Compound & Symmetry & Functional & Free-carrier plasma energy [eV] \\
\hline
CaIrMg4 & Pmma & r2SCAN, from the optical spectrum & 3.90 \\